First-principles data

formula & system & functional & remark & TS bond length of the W–F bond that is cleaved [angstrom] & minimum possible magnitude of the imaginary frequency at the saddle point [cm⁻¹] \\
\hline
(2×2)-O/Ru(0001) with 1/4 ML of O at hcp sites & reaction WF6 → WF5* + F* (dissociative adsorption), 1.01 nm² surface cell & r2SCAN+rVV10 & the saddle covers only part of the step & 4.15 & 61 \\